With PBEsol, we obtain for CaS3 [Pmm2] (under an applied pressure of 1 GPa) (remark: doubtful) a D(E) averaged from about 0.2 eV below to about 0.2 eV above EF of 0.156 states/eV per atom.
Calculations on Ca2LaCP [P4mm] (under an applied pressure of 2 GPa) with TPSS yield a D(E) averaged from about 0.2 eV below to about 0.2 eV above EF of 0.095 states/eV per atom.